[PET-OMat-S (machine-learned potential)] pyrite-type CdSe2 (Pa-3), +1% biaxial strain in the (001) plane: energy relative to the unstrained cell = 0.901 meV/atom, mean in-plane stress, positive in tension = 0.542 GPa
[DFT-PBE] Hf2FeAgO6 (R3): largest spin moment on one atom = 3.787 μB
[PET-OMat-S (machine-learned potential)] B2NP (P3m1): bulk modulus = 209 GPa
[PBE0] CdIn2Se4 (P-42m): calculated band gap = 2.46 eV; vs measured: band gap = 1.55 eV (α, indirect, photoconductivity)